Computed values

| formula | system | functional | remark | shortest axis of the pseudocubic unit cell [Å] | intermediate pseudo-cubic cell parameter [Å] | longest pseudocubic axis [Å] |
|---|---|---|---|---|---|---|
| centrosymmetric orthorhombic HfO2 (Pbcn) | in-plane cell vectors of the polar phase's (001) plane scaled by 0% biaxial strain, own orientation of lowest energy | DFT (PBEsol) | not checked against measurements | 5.018 | 5.228 | 5.620 |
| (Ge, Ti) co-doped monoclinic Hf0.5Zr0.5O2 (P21/c) with 3.12% Ge and 3.12% Ti on the cation sites | fully relaxed, single Hf15Zr15GeTiO64 SQS | r2SCAN+rVV10 | not checked against measurements | 5.097 | 5.168 | 5.293 |
| monoclinic (P21/c) ZrO2 with Al on 12.5% of the cation sites, Si on 6.25% of the cation sites and compensating vacancies on 3.12% of the O sites | stress-free, one quasi-random Zr26Al4Si2O62 cell | hybrid DFT (HSE06) | not checked against measurements; the monoclinic phase is strongly distorted | 5.092 | 5.099 | 5.341 |
| Hf0.5Zr0.5O2 + 12.5 at.% Si (cation basis), orthorhombic Pbca, antipolar | fully relaxed, single Hf14Zr14Si4O64 SQS | DFT (PBEsol) | not checked against measurements | 5.004 | 5.050 | 5.194 |